Simulation summary

We ran DFT-r2SCAN on Ba6IrPd2Au in R3 and found that its mean Bader charge (Ba) is 1.04 e, its mean Bader charge (Ir) is -1.94 e, its mean Bader charge (Pd) is -1.50 e and its mean Bader charge (Au) is -1.31 e.
When KMgP in P4/nmm is calculated with DFT-r2SCAN, the gap slope with pressure is 162 meV/GPa, the computed gap slope with log volume is -5.30 eV, the computed least direct gap slope with log volume is -5.61 eV and the hydrostatic bulk modulus is 32.8 GPa.